We ran LAK on r2SCAN geometries on an In atom (neighbours O at 2.10, 2.11 and 2.19 Å; nearest metal Ga at 3.35 Å; 2.1 Å from the defect) with the most spin in its sphere at an O vacancy holding one H (charge 0; as H on metal; the missing O was bonded to 2 In and 1 Zn; nearest metals In at 2.1 Å, Zn at 2.2 Å, In at 2.4 Å, Ga at 3.1 Å and Ga at 3.8 Å) in amorphous InGaZnO4 of low density (4.75 g/cm³) (remark: not checked against measurements; a learned potential made the glass; it may ionize in a larger cell; the isotropic part lacks core polarization; this form is never the stable one in HSE06) and found that its Fermi contact term for ¹¹⁵In is 6931 MHz, its ¹¹⁵In hyperfine coupling tensor principal component (smallest in magnitude) is 6849 MHz, its middle eigenvalue of the In-115 hyperfine matrix (ordered by magnitude) is 6852 MHz and its largest-magnitude eigenvalue of the In-115 hyperfine matrix is 7092 MHz.